First-principles data

PdZn8 in No. 139, neutral zinc vacancy (next to 2 Pd and 10 Zn), 27-atom cell, Zn-rich growth conditions
functional: GAM
remark: doubtful: it includes the strain energy of another functional's geometry
formation energy: 0.88 eV

GaSi3C3N in No. 6
functional: PET-OMAD-S (machine-learned potential)
volume: 10.5 Å³/atom